Simulation summary

Within r²SCAN+rVV10 with HSE06 band edges, a native Pd interstitial (Pd<sub>i</sub>) in monoclinic PdSeO<sub>3</sub> in P2<sub>1</sub>/m (chemical potential limit: equilibrium with host decomposition phases) is found to have a defect formation energy at the valence band maximum (q = +2) of 0.58 eV, a defect formation energy at the valence band maximum (q = +1) of 0.62 eV, a defect formation energy at the valence band maximum (q = 0) of 1.77 eV and a defect formation energy at the valence band maximum (q = -1) of 4.23 eV.
Within r²SCAN+rVV10, a random solid solution of Bi<sub>3</sub>SbTe<sub>3</sub> in R-3m is found to have a mean separation between nearest-neighbor bismuth atoms of 3.05 Å, a mean nearest-neighbour Bi–Sb distance of 2.98 Å, a mean nearest-neighbour Bi–Te distance of 3.16 Å, a mean separation between nearest-neighbor antimony atoms of 2.90 Å and a mean nearest-neighbour Sb–Te distance of 3.11 Å.
The (001) surface of Ca2NiWO6 in P21/c (ending in half a plane of Ca2O2 over 2 O) was studied in r²SCAN+U, where its shift of the outer O atoms toward the vacuum, relative to the slab midplane equals 0.02 Å and its shift of the outer Ca atoms toward the vacuum, relative to the slab midplane equals -0.33 Å.
Within r²SCAN+rVV10, the (001) surface of Y6OsI10 in P-1 (ending in I over I and I) is found to have a surface energy of 0.19 J/m^2.
The (10-10) surface plane of C14 Laves phase TbTc<sub>2</sub> (terminated by Tb<sub>2</sub>Tc over 2 Tc) was studied in DFT-r2SCAN, where its shift of the outer Tb atoms toward the vacuum, relative to the slab midplane equals 0.13 Å and its shift of the outer Tc atoms toward the vacuum, relative to the slab midplane equals -0.41 Å.
Within DFT-r2SCAN, a neutral N vacancy in Ti4Mn2N in Fd-3m (N-rich) is found to have an E<sub>form</sub> of 4.12 eV.
Within r²SCAN with HSE06 band edges, Ga on the Sn site (GaSn) in spinel Sn<sub>3</sub>N<sub>4</sub> in Fd-3m (Wyckoff position 8a at (0.12, 0.12, 0.12), chemical potentials set by the host's decomposition phases) is found to have a defect formation energy at the valence band maximum (q = +2) of 1.84 eV, a defect formation energy at the valence band maximum (q = +1) of 2.53 eV and a defect formation energy at the valence band maximum (q = -1) of 2.85 eV.
Within r²SCAN+rVV10, the (130) surface of Sr2ZnAsP in Cmc21 (ending in Sr over Zn) is found to have a shift of the outer Sr atoms toward the vacuum, relative to the slab midplane of 0.10 Å.